Simulation summary

Li6SbAs (P-3m1), 2 + 2 superlattice by DFT-PBEsol → elastic Debye temperature 387.9 K
LiLaSn2O6 (R3) by DFT-PBEsol → elastic Debye temperature 453.8 K
AgCu2Pt (P-6m2) by DFT-PBEsol → elastic Debye temperature 307.3 K
CuSc2CrO6 (C2/m) by DFT-PBEsol (remark: doubtful) → elastic Debye temperature 444.9 K
Li2HgI4 (P-42m) by DFT-PBEsol → elastic Debye temperature 105.0 K
HfTiZnIn (P4mm) by DFT-PBEsol → elastic Debye temperature 299.1 K
Sn6SiC (P3m1) by DFT-PBEsol → elastic Debye temperature 213.3 K
V4AlZn5 (P1) by DFT (r2SCAN) → elastic Debye temperature 329.7 K